Calculations on heptascandium decachloride (Sc7Cl10) [C2/m, monoclinic] (-1.5% equibiaxial strain in (001)) with DFT-PBEsol yield a density of electronic states g(E) within roughly 0.4 eV on either side of the Fermi level of 0.552 states/eV per atom, an E(ε) − E(0) of 1.831 meV per atom and a mean in-plane normal stress in the tension-positive convention of -0.852 GPa.

With WC, we obtain for MnSe [R-3m] (+1% biaxial strain in the (0001) plane) a net spin moment of 0.00 Bohr magnetons per atom.